DFT results

amorphous In-Ga-Zn-O (In:Ga:Zn = 1:2:1), Zn atom (bonded to 4 O; 3.81 Å from the defect) at an O vacancy holding one H (charge -1; as H on metal; the missing O was bonded to 1 In, 1 Ga and 1 Zn; nearest metals Ga at 1.7 Å, In at 2.1 Å, Zn at 2.5 Å, Ga at 2.9 Å and Ga at 3.1 Å) by HSE06 on r2SCAN geometries (remark: such values missed their lab check; a learned potential made the glass; it may ionize in a larger cell; metals trap two of the electrons, and in HSE06 such forms are almost never as stable as charge +1) → C_Q(⁶⁷Zn) 17.7 MHz
gaseous IrI(CO)2⁺, doublet, cation of: dicarbonyliodoiridium by ωB97X-D3(BJ) → zero-point energy E_ZP 0.482 eV, lowest harmonic vibrational wavenumber 52 cm⁻¹, highest harmonic frequency 2280 cm⁻¹
wurtzite AlN with Y on 4.17% of the cation sites, stress-free, one quasi-random Al46Y2N48 cell by r2SCAN+rVV10 → crystal volume per cation-sublattice site 21.26 Å³, axial ratio 1.597, average internal parameter u 0.3825
tetragonal (P42/nmc) Hf0.5Zr0.5O2 doped with 6.25 at.% Ti (cation basis), film constrained in plane to the (111) net of the polar phase, biaxially strained by 0%, own lowest-energy orientation, alloy modeled by one Hf15Zr15Ti2O64 SQS by LDA (remark: not checked against measurements) → pseudocubic lattice parameter, shortest axis 5.014 Å, median of the three pseudocubic lattice parameters 5.024 Å, longest pseudocubic lattice parameter 5.119 Å
single Pd atom adsorbed on a suspended 2H-MoSe2 monolayer by HSE06 (remark: such values missed their lab check) → (1+/0) CTL above the VBM -0.18 eV, (1+/0) CTL below the CBM 2.15 eV, (+1/0) transition level referenced to vacuum -5.90 eV
gas-phase reaction Al(iBu)3 + NH3 → Al(iBu)2(NH2) + isobutane by CCSD(T)//PBE0-D3(BJ) (remark: not checked against measurements) → molar enthalpy of reaction, Δ_rH_m, at 298 K -104.6 kJ/mol
saddle point for Al(CH3)3 + B(OH)(OSiH3)2 → Al(OB(OSiH3)2)(CH3)2 + CH4 on the gas-phase potential energy surface, singlet path; second reactant: a molecular model of boron's hydroxyl; surface modeled: silica by ωB97X-D3(BJ) → breaking aluminum–carbon bond distance 2.11 Å, Mayer bond index of the breaking Al···C bond 0.72, breaking hydrogen–oxygen bond distance 1.16 Å, Mayer bond index of the breaking H···O bond 0.45, length of the developing aluminum–oxygen bond 1.92 Å, BO_Mayer(Al–O) of the forming bond 0.54
(40-43) twin boundary in MoP with the WC structure by r2SCAN (remark: not checked against measurements) → separation work 2.60 J/m2
glassy As2Se3, reaction As-Se + H2O → As-OH + H-Se of one molecule with one As-Se bond, representative scissile bond of 2.43 Å, attacked As center 3-fold coordinated by Se, departing Se 2-fold by As with a bond angle of 98° by r2SCAN on r2SCAN+rVV10 geometries (remark: the same calculation in r2SCAN+rVV10 missed its lab check on reaction energies; a learned potential made the glass) → product-state energy with the free molecule plus empty glass as the zero of energy (negative = more stable) 0.90 eV
α-quartz SiO2 (P3221), F on O's site, net spin 1 μB at charge 0 and 0 μB at charge -1, in a metastable form at charge 0 by DD-r2SCAN (remark: one charge is never the lowest (negative U); it has rearranged away from the named sites; one vibration describes it poorly; such values missed their lab check) → HR factor, q = 0, starting at the q = -1 geometry 120, effective mode energy in charge state 0, one-dimensional 0/-1 configuration coordinate 24 meV, HR factor, q = -1, starting at the q = 0 geometry 85, effective mode energy in charge state -1, one-dimensional 0/-1 configuration coordinate 34 meV, PL FWHM (0 K, electron capture, initial charge 0) 0.52 eV, emission linewidth at 0 K for hole capture by the -1 charge state 0.68 eV
wz-AlN:Mg,Ta with 25% Mg and 12.5% Ta as percentages of all cation sites, (0001) film, equibiaxial strain +1%, one SQS realization (Al30Mg12Ta6N48), lowest unconstrained path found for polarization switching in 48 f.u. by PBEsol (remark: not checked against measurements) → barrier height for polarization switching 58.1 meV per formula unit
GaP, silicon atom occupying a gallium lattice site, charge +1, atom: Ga with 4 P at 2.35 to 2.40 Å, 3.9 Å from the defect by r2SCAN → net Bader charge on Ga in the ground state 0.80 e, shift in the QTAIM atomic charge of Ga from its value in the defect-free crystal 0.00 e
gas-phase dissociative ionization e⁻ + GeH3(OSiMe3) → GeH3⁺ + OSiMe3 + 2 e⁻ by ωB97M-V//ωB97X-D3(BJ) (remark: not checked against measurements) → thermochemical threshold at 0 K 12.28 eV
amorphous Al2O3 with 7.2 F atoms/nm², C atom (bonded to 2 O and C) of intact adsorbed acetic acid, coverage 0.90 × 10¹⁴ cm⁻² by r2SCAN ΔSCF on r2SCAN+rVV10 geometries (remark: its lab check passed, but had no case like this; one small patch, and a learned potential made the glass; the surface is metastable, as it has a lower form; less sure, as electrons probably drifted into a level that the hole pulls down) → BE(C 1s) relative to E_vac of the surface prior to adsorption (single-line experimental calibration) 296.70 eV
H-capped silicon (100)-(2×1) surface, one H on each atom of the dimers, AsH3 adsorbed, lateral cell area: 1.18 nm² by rev-vdW-DF2//r2SCAN+rVV10 (remark: not checked against measurements) → energy change on adsorption of the intact molecule (negative if bound) -0.20 eV
glassy Nb2O5, one Ne atom, single-cell bottleneck in a ring containing 7 niobium and 7 oxygen atoms, center-to-nearest-atom distance 1.89 Å in the pristine glass, closest approach 2.26 Å between Ne and O by r2SCAN+rVV10 (remark: not checked against measurements; a learned potential made the glass) → permeation activation energy E_P (maximum along the most favorable pathway through the glass, measured from the free gas) 1.21 eV, energy barrier for diffusion along the easiest path through the glass (highest point minus lowest-energy site) 1.38 eV, change in the permeation barrier due to zero-point motion 0.04 eV
Cu adatom on Al/Cu-terminated D513 Cu2Al3(11-20), ideal bulk-truncated surface by r2SCAN (remark: this method missed its lab check on pure metals' adatoms; this ideal face wouldn't be stable in equilibrium; the path runs obliquely to this direction) → barrier height for migration along the [001] direction 1.63 eV, energy barrier to migration at right angles to [001] 1.63 eV
Ta (Im-3m), Ru on Ta's site at the coherent twin boundary on (112), after sliding sideways from the ideal structure by PBEsol on r2SCAN geometries (remark: not checked against measurements) → segregation energy at the site closest to the fault plane (negative = bound) 0.222 eV, ΔE_seg (most favorable site near the fault, negative = segregation favored) 0.090 eV
an isolated pair of neutral Sc and I atoms, lowest electronic state found, spin-unrestricted by scalar-relativistic r2SCAN → S² expectation value at an internuclear distance of 0.25 Å 2.01, S² expectation value at an internuclear distance of 0.3 Å 1.01, S² expectation value at an internuclear distance of 0.35 Å 0.42, S² expectation value at an internuclear distance of 0.4 Å 2.01, S² expectation value at an internuclear distance of 0.45 Å 0.60, S² expectation value at an internuclear distance of 0.5 Å 0.00
cubic Ni (Fm-3m), silver impurity atom on the (111) facet, surface: unreconstructed (557), step type: A, terrace width: 12.0 Å, step length per Ag: 7.3 Å, substitution site: mid-terrace Ni (top layer) by r2SCAN+rVV10 on rescaled PBEsol geometries → magnetic moment on the Ag atom 0.0 Bohr magnetons
polar tetragonal (P4mm) PbTiO3(001) slab between the (001) faces of two short-circuited platinum electrodes, 17 cation planes thick, ending in PbO, fcc Pt strained to fit the film, abrupt single-domain model, with Sr in place of all the outermost cations at its top interface, polarized toward the top interface by PBEsol on r2SCAN+rVV10 geometries (remark: the same calculation in HSE06 missed its lab check; carriers spilled into the film in r2SCAN+rVV10, so barriers and fields reflect a pinned band edge, not the interface) → Schottky barrier for electrons Φ_Bn (P away from the contact) 0.95 eV, Schottky barrier for electrons Φ_Bn (P toward the contact) -0.30 eV, hole SBH at the interface on the tail side of the polarization vector 0.68 eV, hole barrier height for polarization directed toward the interface 1.93 eV
non-crystalline InGaZnO4, O atom (bonded to 2 Ga and 1 Zn; 3.18 Å from the defect) at an O vacancy holding one H (charge -1; as H on metal; the missing O was bonded to 1 In, 1 Ga and 1 Zn; nearest metals Ga at 1.4 Å, In at 1.7 Å, Zn at 2.2 Å, Zn at 3.3 Å and In at 3.5 Å) by HSE06 on r2SCAN geometries (remark: such values missed their lab check; a learned potential made the glass; metals trap two of the electrons, and in HSE06 such forms are almost never as stable as charge +1) → C_Q(¹⁷O) 4.08 MHz
atomic F adsorbed on Mo(110), with half a layer of O in threefold hollows (2×1), coverage of 0.89 × 10¹⁴ cm⁻² by RPBE (remark: not checked against measurements) → adsorption energy, negative when adsorption is favourable -4.37 eV, E(adsorbate/surface) − E(surface) − ½E(F2) -3.38 eV
polar Pca2₁ phase of Hf0.5Zr0.5O2 with 12.5 cat.% Sc and 12.5 cat.% Ta, cell and ions relaxed to zero stress, single Hf12Zr12Sc4Ta4O64 SQS cell by r2SCAN (remark: not checked against measurements) → a-axis lattice constant 5.248 Å, cell parameter b 5.021 Å, lattice constant c 5.057 Å
AlN, bromine atom occupying a nitrogen lattice site, +2 charge state, excluding phonon scattering by free carriers, isotropic average by r2SCAN + T-matrix and Boltzmann transport (remark: this method missed its lab check on dopants that give free carriers; the defect's scattering is probably a little low) → κ_L at 300 K with 1 × 10¹⁷ defects/cm³ 343 W/mK, lattice thermal conductivity at 300 K for a defect concentration of 1 × 10¹⁸ cm⁻³ 330 W/mK, phonon thermal conductivity at 300 K and a defect density of 1 × 10¹⁹ cm⁻³ 261 W/mK, 300 K lattice thermal conductivity at a defect density of 1E20 cm-3 126 W/mK, phononic thermal conductivity at 300 K with 1 × 10²¹ defects per cubic centimetre 42.0 W/mK
gaseous GeHI3⁺, doublet, rearranged, cation of: triiodogermane by ωB97X-D3(BJ) → q_Hirshfeld(Ge) 0.32 e, q_Hirshfeld(H) 0.02 e, min. signed Hirshfeld charge on one I atom 0.13 e, max. Hirshfeld charge on one I atom 0.26 e, net Hirshfeld spin population at the Ge site 0.01, net Hirshfeld spin population at the H site 0.00
gas-phase ion-pair formation e⁻ + SiMe2(NHtBu) → SiMe2⁻ + NHtBu⁺ (rearranged) + e⁻ by B2GP-PLYP-D3(BJ)//ωB97X-D3(BJ) (remark: not checked against measurements) → thermochemical threshold at 0 K 7.74 eV
CH3CH2CH adsorbed on the Si-terminated Mo3Si(110) surface by RPBE//rev-vdW-DF2 (remark: the same calculation in rev-vdW-DF2 missed its lab check) → energy of formation from CH4(g) and H2(g) 2.93 eV
amorphous SiO2 with one OH group to six Si (modelled as Si36O75H6), one CH4 molecule, at one cell's lowest site, centred 3.13 Å from the nearest atom of the undisturbed glass, closest contact H to O 2.43 Å by rev-vdW-DF2 on r2SCAN+rVV10 geometries (remark: not checked against measurements; the glass is a bond-switching model) → solution energy E_sol (gas-phase reference, negative = bound) -0.19 eV
amorphous In-Ga-Zn oxide (In:Ga:Zn = 1:3:6), O atom (bonded to 2 Ga and 1 Zn at 1.79 to 2.08 Å), defect-free, quenched sample 2 by r2SCAN with semicore states (remark: such values missed their lab check; a learned potential made the glass) → C_Q(¹⁷O) 5.13 MHz
gaseous SnH(vinyl), name: hydrido(vinyl)tin by ωB97M-V//ωB97X-D3(BJ) (remark: not checked against measurements) → vertical ionisation energy (VIE) 8.44 eV, adiabatic ionization potential with rearrangement of the cation 6.59 eV, vertical EA 0.96 eV, adiabatic EA 1.06 eV, anion vertical detachment energy 1.05 eV
trigonal Ni2Al3 (P-3m1), (01-11) facet, outer planes as cut: Al/Al/Ni/Al at depths of 0.0/1.1/1.4/1.9 Å, axes: 4.0 × 4.0 × 4.9 Å by rev-vdW-DF2 (remark: not checked against measurements) → vacuum work function 4.7 eV